r2SCAN gives a Ga atom (bonded to 4 O; 3.58 Å from the defect) at an O vacancy holding two H (charge +2; as one H on metal and a hydroxyl; the missing O was bonded to 2 Ga and 1 Zn; nearest metals Ga at 1.9 Å, Ga at 1.9 Å, Zn at 2.6 Å, In at 3.6 Å and Ga at 3.8 Å) in a-InGaZnO4 (low density, 5.24 g/cc) (remark: not checked against measurements; a learned potential made the glass; without the cell's charged background, about 0.2 eV higher per unit of positive charge; with the core hole its sign may differ) a ΔE_B(Ga 1s, initial state) with respect to the pristine-film Ga average of 0.35 eV and a Ga 1s BE shift (initial state only, same atom, defective minus pristine) of 0.16 eV.